* tetragonal ZrO₂ in P42/nmc with Mo at 12.5% of the cation sites and cation vacancies at 6.25% of the cation sites for charge neutrality, fully relaxed Zr₂₆Mo₄O₆₄ supercell, one special quasi-random structure: r²SCAN+rVV10 (remark: this method missed its lab check; the tetragonal cell is distorted, and is tetragonal only on average) energy relative to the polar Pca21 phase -6.5 meV per formula unit
* tetragonal (P42/nmc) HfO2 with La on 6.25% of the cation sites, Gd on 6.25% of the cation sites and compensating vacancies on 3.12% of the O sites, stress-free, one quasi-random Hf28La2Gd2O62 cell: PBEsol (remark: the same calculation in r2SCAN+rVV10 missed its lab check; the tetragonal cell is distorted, and is tetragonal only on average) energy relative to the polar Pca21 phase -16.2 meV per formula unit
* antipolar Pbca ZrO₂ co-doped with 12.5% Al and 6.25% Ti on the cation sublattice and charge-compensated by 3.12% vacancies on the O sublattice, fully relaxed Zr₂₆Al₄Ti₂O₆₂ supercell, one special quasi-random structure: r²SCAN+rVV10 (remark: not checked against measurements) energy relative to the polar Pca21 phase 16.7 meV per formula unit
* antipolar orthorhombic (Pbca) Hf0.5Zr0.5O2 with Gd on 6.25% of the cation sites, Si on 3.12% of the cation sites and compensating vacancies on 1.56% of the O sites, stress-free, one quasi-random Zr15Hf14Gd2SiO63 cell: r²SCAN+rVV10 (remark: not checked against measurements) energy relative to the polar Pca21 phase -4.7 meV per formula unit
* Mg-substituted m-phase Hf₀.₅Zr₀.₅O₂ (P21/c) with a Mg cation fraction of 9.38% and a compensating O-vacancy fraction of 4.69%, fully relaxed Zr₁₅Hf₁₄Mg₃O₆₁ supercell, one special quasi-random structure: r²SCAN+rVV10 (remark: not checked against measurements) energy relative to the polar Pca21 phase -34.2 meV per formula unit
* monoclinic P21/c Hf₀.₅Zr₀.₅O₂ co-doped with Gd (12.5%) and Nb (12.5%) on the cation sublattice, fully relaxed Hf₁₂Zr₁₂Gd₄Nb₄O₆₄ supercell, one special quasi-random structure: PBEsol (remark: not checked against measurements) energy relative to the polar Pca21 phase -33.1 meV per formula unit
* tetragonal (P42/nmc) Hf0.5Zr0.5O2 with La on 6.25% of the cation sites, Y on 6.25% of the cation sites and compensating vacancies on 3.12% of the O sites, stress-free, one quasi-random Hf14Zr14La2Y2O62 cell: LDA (remark: the same calculation in r2SCAN+rVV10 missed its lab check) energy relative to the polar Pca21 phase -29.1 meV per formula unit
* nonpolar orthorhombic Pbcn polymorph of Hf₀.₅Zr₀.₅O₂ at an Ge cation fraction of 3.12%, fully relaxed Zr₁₆Hf₁₅GeO₆₄ supercell, one special quasi-random structure: HSE06 on r²SCAN+rVV10 geometries (remark: not checked against measurements) energy relative to the polar Pca21 phase 8.2 meV per formula unit
* antiferroelectric orthorhombic (Pbca) Hf₀.₅Zr₀.₅O₂ doped with nitrogen at 6.25% of the anion sites and compensated by vacancies at 3.12% of the oxygen sites, fully relaxed Hf₁₆Zr₁₆O₅₈N₄ supercell, one special quasi-random structure: PBEsol (remark: not checked against measurements) energy relative to the polar Pca21 phase 5.1 meV per formula unit
* monoclinic P21/c ZrO₂ co-doped with Ga (3.12%) and Ta (3.12%) on the cation sublattice, fully relaxed Zr₃₀GaTaO₆₄ supercell, one special quasi-random structure: LDA (remark: not checked against measurements) energy relative to the polar Pca21 phase -39.6 meV per formula unit
* P21/c-phase HfO₂ with 6.25% of cation sites La, 3.12% of cation sites Ce and 1.56% of O sites vacant to compensate charge, fully relaxed Hf₂₉La₂CeO₆₃ supercell, one special quasi-random structure: r²SCAN+rVV10 (remark: not checked against measurements) energy relative to the polar Pca21 phase -14.6 meV per formula unit
* antipolar orthorhombic (Pbca) ZrO2 with N on 3.12% of the anion sites and compensating vacancies on 1.56% of the O sites, stress-free, Zr32O61N2 cell: LDA (remark: not checked against measurements) energy relative to the polar Pca21 phase -9.7 meV per formula unit
* titanium-doped ZrO₂, antipolar orthorhombic phase (Pbca), dopant concentration 25% of cation sites, fully relaxed Zr₂₄Ti₈O₆₄ supercell, one special quasi-random structure: r²SCAN+rVV10 (remark: not checked against measurements) energy relative to the polar Pca21 phase -2.1 meV per formula unit
* non-polar orthorhombic (Pbcn) HfO2 with Sc on 12.5% of the cation sites and Nb on 12.5% of the cation sites, stress-free, one quasi-random Hf24Sc4Nb4O64 cell: r²SCAN+rVV10 (remark: not checked against measurements) energy relative to the polar Pca21 phase 42.0 meV per formula unit
* antipolar orthorhombic (Pbca) Hf0.5Zr0.5O2 with Bi on 18.8% of the cation sites and compensating vacancies on 4.69% of the O sites, stress-free, one quasi-random Hf13Zr13Bi6O61 cell: HSE06 on r²SCAN+rVV10 geometries (remark: not checked against measurements) energy relative to the polar Pca21 phase 13.7 meV per formula unit
* non-polar orthorhombic (Pbcn) Hf0.5Zr0.5O2 with Bi on 12.5% of the cation sites and compensating vacancies on 3.12% of the O sites, stress-free, one quasi-random Hf14Zr14Bi4O62 cell: r²SCAN+rVV10 (remark: not checked against measurements) energy relative to the polar Pca21 phase 54.4 meV per formula unit
* t-ZrO₂:In (P42/nmc) with 12.5% In on the cation sublattice and 3.12% charge-compensating V_O on the O sublattice, fully relaxed Zr₂₈In₄O₆₂ supercell, one special quasi-random structure: r2SCAN (remark: the same calculation in r2SCAN+rVV10 missed its lab check) energy relative to the polar Pca21 phase -3.5 meV per formula unit
* antipolar orthorhombic (Pbca) ZrO2 with Sc on 6.25% of the cation sites, compensating vacancies on 1.56% of the O sites and uncompensated vacancies on 1.56% of the O sites, stress-free, one quasi-random Zr30Sc2O62 cell: r²SCAN+rVV10 (remark: not checked against measurements) energy relative to the polar Pca21 phase -9.2 meV per formula unit
* antipolar o-HfO₂ (Pbca) with 6.25% Sc cation substitution compensated by 1.56% vacancies on the O sublattice, fully relaxed Hf₃₀Sc₂O₆₃ supercell, one special quasi-random structure: PBEsol (remark: not checked against measurements) energy relative to the polar Pca21 phase -13.0 meV per formula unit
* non-polar orthorhombic (Pbcn) HfO2 with Zr on 50% of the cation sites, with the dopants filling adjacent cation planes in turn, normal to the polar phase's a axis, stress-free, Hf16Zr16O64 cell: PBEsol (remark: not checked against measurements) energy relative to the polar Pca21 phase 85.9 meV per formula unit
* monoclinic Hf₀.₅Zr₀.₅O₂, space group P21/c, with Ti substituted on 6.25% of the cation sublattice, fully relaxed Hf₁₅Zr₁₅Ti₂O₆₄ supercell, one special quasi-random structure: HSE06 on r²SCAN+rVV10 geometries (remark: not checked against measurements) energy relative to the polar Pca21 phase -68.9 meV per formula unit
* antipolar o-HfO₂ (Pbca) with 6.25% of cation sites occupied by Al and 6.25% by Nb, fully relaxed Hf₂₈Al₂Nb₂O₆₄ supercell, one special quasi-random structure: PBEsol (remark: not checked against measurements) energy relative to the polar Pca21 phase 1.5 meV per formula unit
* non-polar orthorhombic (Pbcn) HfO2 with Pb on 6.25% of the cation sites and compensating vacancies on 3.12% of the O sites, stress-free, one quasi-random Hf30Pb2O62 cell: r²SCAN+rVV10 (remark: not checked against measurements) energy relative to the polar Pca21 phase 76.1 meV per formula unit
* t-ZrO₂:Nd (P42/nmc) with 6.25% Nd on the cation sublattice and 1.56% charge-compensating V_O on the O sublattice, fully relaxed Zr₃₀Nd₂O₆₃ supercell, one special quasi-random structure: r2SCAN (remark: the same calculation in r2SCAN+rVV10 missed its lab check) energy relative to the polar Pca21 phase 4.4 meV per formula unit
* m-Hf₀.₅Zr₀.₅O₂ (space group P21/c) with substitutional Gd at 3.12% of cation sites and F at 1.56% of anion sites, fully relaxed Zr₁₆Hf₁₅GdO₆₃F supercell, one special quasi-random structure: HSE06 on r²SCAN+rVV10 geometries (remark: not checked against measurements) energy relative to the polar Pca21 phase -61.5 meV per formula unit
* t-Hf₀.₅Zr₀.₅O₂:Lu (P42/nmc) with 18.8% Lu on the cation sublattice and 4.69% charge-compensating V_O on the O sublattice, fully relaxed Hf₁₃Zr₁₃Lu₆O₆₁ supercell, one special quasi-random structure: PBEsol (remark: the same calculation in r2SCAN+rVV10 missed its lab check; the polar phase is strongly distorted; nearer to cubic than to tetragonal) energy relative to the polar Pca21 phase -44.1 meV per formula unit
* Pb-substituted m-phase Hf₀.₅Zr₀.₅O₂ (P21/c) with a Pb cation fraction of 6.25% and a compensating O-vacancy fraction of 3.12%, fully relaxed Hf₁₅Zr₁₅Pb₂O₆₂ supercell, one special quasi-random structure: HSE06 on r²SCAN+rVV10 geometries (remark: not checked against measurements) energy relative to the polar Pca21 phase -35.6 meV per formula unit
* tetragonal (P42/nmc) ZrO2 with Y on 6.25% of the cation sites and Nb on 6.25% of the cation sites, stress-free, one quasi-random Zr28Y2Nb2O64 cell: PBEsol (remark: the same calculation in r2SCAN+rVV10 missed its lab check) energy relative to the polar Pca21 phase 11.5 meV per formula unit
* non-polar orthorhombic (Pbcn) HfO2 with Gd on 6.25% of the cation sites and compensating vacancies on 1.56% of the O sites, stress-free, one quasi-random Hf30Gd2O63 cell: r2SCAN (remark: not checked against measurements) energy relative to the polar Pca21 phase 47.2 meV per formula unit
* tetragonal P42/nmc ZrO₂ containing 6.25 Sr atoms per 100 cation sites and 3.12 compensating vacancies per 100 O sites (dopants successively filling adjacent cation sheets normal to the polar phase's [010] direction), Zr₃₀Sr₂O₆₂ supercell, zero stress: r2SCAN (remark: the same calculation in r2SCAN+rVV10 missed its lab check) energy relative to the polar Pca21 phase -14.2 meV per formula unit
* W-doped m-HfO₂ (space group P21/c), 12.5% W and 6.25% charge-compensating vacancies on the cation sites, fully relaxed Hf₂₆W₄O₆₄ supercell, one special quasi-random structure: PBEsol (remark: not checked against measurements) energy relative to the polar Pca21 phase -66.4 meV per formula unit
* tetragonal (P42/nmc) ZrO2 with Te on 3.12% of the cation sites, stress-free, one quasi-random Zr31TeO64 cell: r²SCAN+rVV10 (remark: this method missed its lab check) energy relative to the polar Pca21 phase 38.1 meV per formula unit